At the HSE06 on r²SCAN geometries level, an O atom (bonded to 1 In, 2 Ga and 1 Zn; 3.68 Å from the defect) at interstitial H (charge +1; as a hydroxyl; nearest metals In at 2.6 Å, Zn at 2.6 Å, In at 2.6 Å, Ga at 2.7 Å and Zn at 2.9 Å) in amorphous InGaZnO4 (cooled at 3 K/ps) (remark: such values missed their lab check; a learned potential made the glass; includes a lasting rearrangement of the glass; the sign means little, as η is near 1) shows a ¹⁷O C_Q of -2.98 MHz.